1. CoPt4Ni3Si4 in Pm, monoclinic, -1.5% biaxial strain parallel to (001): SevenNet-0 (machine-learned potential) E(ε) − E(0) 3.174 meV/atom, average in-plane stress (tensile positive) -2.484 GPa
2. Ga3AlAs3Sb in R3m, rhombohedral, -2.4% biaxial strain parallel to (0001): PBEsol E(ε) − E(0) 13.61 meV/atom, average in-plane stress (tensile positive) -3.798 GPa
3. SnCd3STe3 in P3m1, +1.6% biaxial strain in the (11-20) plane: r2SCAN E(ε) − E(0) 2.226 meV/atom, average in-plane stress (tensile positive) 0.730 GPa
4. PdCo2Pt5Ni2 in P2/m, monoclinic, uniaxial strain ∥ [100]: +2%: PET-OMat-S (machine-learned potential) E(ε) − E(0) 3.713 meV/atom, longitudinal stress in uniaxial tension (+) or compression (−) 4.220 GPa